DFT results

norsethite BaMgC2O6 (space group No. 166), (10-10) in-plane biaxial strain of +0.75%; DFT-r2SCAN; hole conductivity effective mass (directional harmonic mean): 1.868 m₀
orthorhombic CdZnGeO4 (space group No. 74), +1.5% (010) biaxial strain, out-of-plane dimension fixed; DFT-PBEsol (remark: doubtful); hole conductivity effective mass (directional harmonic mean): 2.713 m₀; E_strain: 5.459 meV atom⁻¹
monoclinic Y2InN3 (space group No. 12); DFT-PBE; hole conductivity effective mass (directional harmonic mean): 0.859 m₀; ΔE relative to the Immm configuration: -1.846 meV atom⁻¹
CsCu2Br3 (space group Cmcm); revTPSS; hole conductivity effective mass (directional harmonic mean): 2.176 m₀